First-principles data

Compound & System & Functional & Remark & Mean initial-state O 1s core-level shift (CLS) in binding energy vs. the same atoms without the defect [eV] \\
\hline
amorphous In-Ga oxide (In:Ga = 2:1) & 12 O atoms (those within 4 Å of the defect) at an O vacancy (charge +2; the missing O was bonded to 3 In; nearest metals In at 2.3 Å, In at 2.6 Å, Ga at 2.9 Å, In at 3.3 Å and Ga at 3.4 Å) & DFT (r2SCAN) & not checked against measurements; a learned potential made the glass; without the cell's charged background, about 0.2 eV higher per unit of positive charge & 0.10 \\